LaCoNi₄ (Cmmm, no. 65)
functional: PBEsol
remark: doubtful: the cell and its end members may not have kept one structure
mixing energy relative to LaNi₅ and LaCo₅ in the P6/mmm structure: 12.55 meV atom⁻¹